Simulation summary

Formula, Space group, System, Functional, Remark, Result, observed
RhPtB2, I-4m2, under an applied pressure of 4.5 GPa, vdW-DF-cx, -, density of electronic states g(E) within roughly 0.2 eV on either side of the Fermi level 0.497 states/eV per atom; average band velocity magnitude at E_F 4.595 10⁵ m/s, -
BiAg2NaBr3Cl3, P1, -, DFT-r2SCAN, -, ρ 4.667 g cm⁻³; avg. NN distance r_NN 2.717 Å; cell length a 7.005 Å; unit-cell parameter b 7.182 Å; c 7.568 Å; mean interatomic distance between bromine and its 4 nearest neighbouring atoms 2.902 Å, -
Pt4ZnGe2, P4/mmm, -, PET-OMat-S (machine-learned potential), -, elastic stiffness coefficient c44 30.23 GPa; isotropic Poisson ratio (VRH) 0.372; isotropic aggregate V_P 3.903 km/s; S-wave velocity of the polycrystalline material 1.764 km/s; Debye temperature (elastic) 234.5 K, -
Rb2Pb2S3, C2/m, -, DFT (LDA), -, directionally averaged hole effective mass (harmonic mean) 1.041 m₀; Hill-averaged shear modulus G_H 11.00 GPa; VRH Young's modulus 27.14 GPa; maximum zone-centre vibrational frequency of the computational cell 270.7 cm-1; isotropic Poisson ratio (VRH) 0.234; isotropic aggregate V_P 2.413 km/s, -
Na4SSe, R-3m, -, PET-OMAD-S (machine-learned potential), -, volume 24 Å³ per atom, -
Ga5Zr3, Pmmm, -, DFT-HSE06, -, formation enthalpy -0.6 eV per atom, -
VRbCl3, P6_3/mmc, -, PBE0, not the ground state; without LO-TO splitting, highest-frequency Γ mode without LO–TO splitting 328 cm-1, -
Au4Cr, I4/m, -, HISS, not the ground state, volume 17 Å³ per atom, -
cotunnite-type PbF2, -, -, GLLB-SC, -, theoretical direct band gap 7.176 eV, "PbF2 (cubic, Fm-3m): band gap 5.0 eV"
ZnCo2Fe, Fm-3m, -, vdW-DF-cx, -, theoretical energy band gap 0.0 eV, -
Zn3BeS2Te2, Amm2, -, DFT-r2SCAN, -, formation enthalpy -0.7 eV per atom, -
Sr3BaTe4, P4/mmm, -, DFT-r2SCAN, -, effective mass of electrons 0.38 m₀, -
NbTaAu2Ag4Se3S5, Pm, -, mTASK, doubtful, effective mass of electrons 2.07 m₀, -
cinnabar (HgS), P3_221, +2.25% shear deformation between [0001] and [1-100], DFT (LDA), -, theoretical direct band gap 0.921 eV, "unstrained HgS (cinnabar (alpha), P3121): band gap 2.1 eV (direct)"
CuPtLa2, Amm2, under biaxial strain of -1.2% in the (100) plane, DFT-PBEsol, without LO-TO splitting, highest-frequency Γ mode without LO–TO splitting 138 cm-1, -
high-temperature BaGeO3, -, -, DFT-r2SCAN, -, theoretical energy band gap 4.4 eV, -